DFT results

- monoclinic HfO2, Co(Hf), q = -2, S = 3/2, without phonon–carrier scattering, n_def = 1×10²⁰ cm⁻³: HSE06 (partly with r²SCAN force constants) + T-matrix and Boltzmann transport (remark: the same calculation in r2SCAN missed its lab check on dopants that give free carriers; the defect's scattering is probably a little low; leaves out scattering by the defect's spin or reorientation; the host's anharmonic force constants fit less well than usual) average phonon-defect scattering rate at 1.5 THz due to force-constant changes only 5.6 ns⁻¹, average phonon-defect scattering rate at 2 THz due to force-constant changes only 60 ns⁻¹, average phonon-defect scattering rate at 3 THz due to force-constant changes only 82 ns⁻¹, average phonon-defect scattering rate at 4 THz due to force-constant changes only 63 ns⁻¹, average phonon-defect scattering rate at 6 THz due to force-constant changes only 79 ns⁻¹, average phonon-defect scattering rate at 8 THz due to force-constant changes only 79 ns⁻¹